First-principles data

formula & space group & case & lab value & functional & calculated bandgap energy [eV] \\
\hline
mullite-type Bi$_2$Al$_4$O$_9$ & - & (001)-plane biaxial strain: +2%, cell clamped out of plane & - & PBE+D3(BJ) & 2.85 \\
BaO2 & Pnma & at 3 GPa & - & RPBE & 3.76 \\
SiO2 & P6322 & - & SiO2 (phase not stated): band gap = 9.0 eV (indirect) & GGA-PBEsol & 5.49 \\
CuInO$_2$ & P4mm & pressurized to 2 GPa & - & GGA-PBE & 0.00 \\